With MS-B86bl, we obtain for monoclinic Tl<sub>3</sub>In<sub>2</sub>I<sub>5</sub> (C2/m) (remark: doubtful: it includes the strain energy of another functional's geometry) a ΔH<sub>f</sub> of -0.54 eV per atom.

With r2SCAN+D4, we obtain for hexagonal AuCuGa<sub>2</sub>O<sub>4</sub> (P-6m2) a ΔH<sub>f</sub> of -1.46 eV per atom.

With r2SCAN, we obtain for Mn4ZnN3 (P63/mmc) (remark: doubtful: it includes the strain energy of another functional's geometry) a ΔH<sub>f</sub> of -0.34 eV per atom.

With HSE06, we obtain for La8Bi2As3PTe2 (C2/m) a ΔH<sub>f</sub> of -1.73 eV per atom.

Calculations on Cs4BeAs2 (R-3m) with MS2 yield a ΔH<sub>f</sub> of -0.45 eV per atom.

With HSE06, we obtain for BaCa2RuFe2O9 (P3m1) (remark: doubtful: it includes the strain energy of another functional's geometry) a ΔH<sub>f</sub> of -1.98 eV per atom.

Calculations on orthorhombic Hf<sub>2</sub>Ti<sub>2</sub>N (Cmmm) with optB86b-vdW (remark: doubtful: it includes the strain energy of another functional's geometry) yield a ΔH<sub>f</sub> of -0.81 eV per atom.

With r2SCAN, we obtain for orthorhombic cadmium(II) selenide (Pmmn) a ΔH<sub>f</sub> of -0.68 eV per atom. Experimentally, CdSe (hexagonal, P63mc) has a formation enthalpy of -144.8 kJ/mol (298 K).

With PBEsol, we obtain for cubic SrNiSi (P2<sub>1</sub>3) a ΔH<sub>f</sub> of -0.55 eV per atom.

Calculations on rhombohedral Ba<sub>2</sub>MgAu<sub>6</sub>Si (R-3m) with SG4 (remark: doubtful: it includes the strain energy of another functional's geometry) yield a ΔH<sub>f</sub> of -0.48 eV per atom.

With optPBE-vdW, we obtain for BiNbO4 (P-1) (remark: doubtful: it includes the strain energy of another functional's geometry) a ΔH<sub>f</sub> of -2.35 eV per atom.

Calculations on La4MoSeS2Te8 (Cm) with mBEEF (remark: doubtful: it includes the strain energy of another functional's geometry) yield a ΔH<sub>f</sub> of -1.02 eV per atom.